Crystal	System	Theory	Remark	Result
amorphous SiO2 with an orthorhombic Hf0.5Zr0.5O2(100) overlayer	O atom (bonded to 1 Si at 1.61 Å and 1 Hf at 2.10 Å with an angle of 128°; 4.9 Å from the defect's centre; 0.7 Å into the amorphous SiO2 from the interface) at an O vacancy (charge 0; 0.4 Å into the orthorhombic Hf0.5Zr0.5O2 from the interface) in a stack	HSE06 ΔSCF	atoms' shifts narrowly missed their lab check; one small model of the interface; the alloy is an ordered stand-in; includes this model's interface dipole	core-level O 1s binding-energy shift (relative to the mean line inside the orthorhombic Hf0.5Zr0.5O2 without the defect) -0.28 eV
Si(100)-(2×1), with one NH2 and one H on each dimer, and every NH2 on the same side of the row	O atom (in ClMoO2; bonded to Mo; one of 2 alike) of the adsorbed product of the step N-H* + MoO2Cl2 → N-MoO2Cl* + HCl, coverage 0.85 per nm²	r2SCAN ΔSCF on r2SCAN+rVV10 geometries	not checked against measurements; the product may have lower forms; less sure, as electrons probably drifted into a level that the hole pulls down	core-level O 1s binding-energy shift (relative to O bonded to Mo in gaseous MoO2Cl2) -3.36 eV; final-state (screening) part of the O 1s shift (relative to O bonded to Mo in gaseous MoO2Cl2) -1.94 eV
low-density a-InGaZnO4 model with ρ = 5.53 g·cm⁻³	O atom (neighbours Zn at 1.90 Å (which has 4 O), Zn at 1.96 Å (4 O), Zn at 1.98 Å (4 O), Zn at 2.05 Å (5 O); 2.6 Å from the defect) at interstitial H (charge -1; as H on metal; nearest metals Zn at 1.6 Å, Zn at 1.7 Å, Zn at 2.5 Å, Zn at 2.9 Å and Zn at 3.1 Å)	HSE06 ΔSCF on r2SCAN geometries	not checked against measurements; a learned potential made the glass; usually not the lowest form at this charge; includes a lasting rearrangement of the glass; without the cell's charged background, about 0.2 eV higher per unit of positive charge	core-level O 1s binding-energy shift (relative to its element's mean in the defect-free film) -0.54 eV
a-InZnO (In:Zn = 1:2)	O atom (neighbours Zn at 2.00 Å (which has 4 O), In at 2.08 Å (5 O), In at 2.10 Å (6 O), Zn at 2.39 Å (5 O); 2.55 Å from the defect) at an O vacancy holding two H (charge 0; as two H on metals; the missing O was bonded to 2 In and 2 Zn; nearest metals Zn at 1.9 Å, In at 2.1 Å, In at 2.2 Å, Zn at 3.0 Å and Zn at 3.3 Å)	r2SCAN ΔSCF	not checked against measurements; a learned potential made the glass	core-level O 1s binding-energy shift (relative to its element's mean in the defect-free film) -0.40 eV
SiO2 on Si(001) under 1.5% biaxial tension	O atom (bonded to 1 H at 1.04 Å and 2 Si at 1.73 Å; bonded to the added H; 4.2 Å into the amorphous SiO2 from the interface) at interstitial H (charge +1; 4.7 Å into the amorphous SiO2 from the interface) in a stack	HSE06 ΔSCF	atoms' shifts narrowly missed their lab check; one small model of the interface	core-level O 1s binding-energy shift (relative to the mean line inside the amorphous SiO2 without the defect) 2.94 eV
alpha-quartz silicon(IV) oxide	C(O)–Zr(Si), charge +2, atom: O with 1 C at 1.27 Å and 1 Si at 1.73 Å, 1.3 Å from the defect	HSE06 ΔSCF on r2SCAN geometries	such values missed their lab check	core-level O 1s binding-energy shift (relative to the perfect crystal) 3.65 eV
m-hafnium(IV) oxide	P(Hf), charge -1, atom: O with 1 P at 1.65 Å and 2 Hf at 2.12 to 2.24 Å, 1.6 Å from the defect	HSE06 ΔSCF on r2SCAN geometries	such values missed their lab check	core-level O 1s binding-energy shift (relative to the same site in the perfect crystal) 0.89 eV; core-level O 1s binding-energy shift (relative to the mean over O's sites in the perfect crystal) 0.63 eV
a-InZnO (In:Zn = 1:3)	O atom (of those within 4 Å) whose 1s level changes most at an O vacancy (charge 0)	LAK ΔSCF on r2SCAN geometries	not checked against measurements; a learned potential made the glass; most sites may ionize in a larger cell; some sites aren't minima in HSE06; some sites include a lasting rearrangement of the glass	core-level O 1s binding-energy shift (relative to its element's mean in the defect-free film, mean over the 3 sites where it's bonded to 4 Zn) -0.01 eV